First-principles data

Q: What does PBE+D3(BJ) give for ZrPCl [P3m1]?
A: The lowest zone-center optical phonon frequency (negative if imaginary) is 132.8 cm^-1, the orientationally averaged electronic relative permittivity εr,∞ is 9.933 and the directionally averaged long-wavelength refractive index is 3.152.

Task: estimate the HSE06 result for LaCeBr₆ [P-6, No. 174] (+3% [0001] uniaxial strain).
Answer: calculated band gap Eg 4.02 eV

Task: estimate the MACE-MPA-0+D3(BJ) (machine-learned potential) result for silicon diphosphate [P6₃/m, No. 176] (initialized in the P63 phase).
Answer: formation enthalpy -2.52 eV per atom

Task: estimate the SevenNet-l3i5 (machine-learned potential) result for K4ZnP2 [R-3m] (+0.5% biaxial strain in the (0001) plane).
Answer: energy difference ΔE with respect to the unstrained lattice 0.225 meV atom⁻¹ and half-trace of the in-plane stress tensor (compression negative) 0.201 GPa

Task: estimate the PBEsol result for Ge5SiN8 [R-3m] (+1% biaxial strain in the (0001) plane).
Answer: out-of-plane strain ε⊥ for the (0001) orientation -0.289 %

Q: What does PBE give for InAlPAs [Pmm2, No. 25]?
A: The formation enthalpy is -0.39 eV per atom.

Task: estimate the PBEsol result for L10 AgAu [P4/mmm] (+2% uniaxial strain along [100], other dimensions held).
Answer: N(E) within ~0.2 eV of EF 0.279 states/eV per atom, mean Fermi speed 12.45 10⁵ m/s, energy difference ΔE with respect to the unstrained lattice 3.435 meV atom⁻¹ and uniaxial stress σ (positive in tension) 3.346 GPa

Task: estimate the r2SCAN+D3(BJ) result for W₂Re₂S₇Se [Pm, No. 6].
Answer: density 7.973 g/cm3, nearest-neighbor distance averaged over all atoms 2.395 Å, a-axis length 5.532 Å, unit-cell parameter b 3.167 Å, unit-cell parameter c 12.41 Å and angle β between the conventional lattice vectors a and c 90.16 °

Task: estimate the LDA result for δ-titanium mononitride.
Answer: N(E) within ~0.2 eV of EF 0.395 states/eV per atom and mean Fermi speed 7.418 10⁵ m/s

Task: estimate the PBE result for Zn₅Sn₇ [I4mm, No. 107].
Answer: N(E) within ~0.4 eV of EF 0.450 states/eV per atom

Q: What does r²SCAN give for ZrRu₂Nb₂N₅ [Imm2, No. 44]?
A: The N(E) within ~0.2 eV of EF is 0.461 states/eV per atom.

Task: estimate the HSEsol result for HfZr₃Se₈ [P-3m1, No. 164] (biaxially strained by +1.5% in the (0001) plane).
Answer: calculated Eg^dir 0.794 eV